Computed values

We ran rev-vdW-DF2 on the reaction Mo(PhEt)2* → Mo(PhEt)* + PhEt* on Mo(321) precovered with 9.0 NH per nm² (1.67 nm² cell, PhEt: ethylbenzene) (remark: the saddle has no imaginary mode on a rigid slab; the layer rearranges into a higher form than its reference, and a lower one may exist; the search may have missed a lower arrangement of the layer; getting through the layer probably has a higher barrier) and found that its TS Mo···C distance (bond cleavage) is 3.28 angstrom, its Q_ads^TS (Bader, net) is -1.64 e and its ZPE correction to the forward barrier is -0.14 eV.